{"compound": "ordered Ge0.25Si0.75", "space_group": "C2/m", "method": "GFN1-xTB (tight binding)", "atomic volume [A^3/atom]": 22.5}